{"formula": "Ca-doped layered hexagonal ZnO (25% of cation sites, layers held flat)", "case": "clamped to the wurtzite phase's (0001) plane at +1% biaxial strain, one quasi-random Zn36Ca12O48 cell", "xc": "r2SCAN+rVV10", "Bader charge of Zn (average) [e]": 1.28, "Bader charge of Ca (average) [e]": 1.52, "Bader charge of O (average) [e]": -1.34}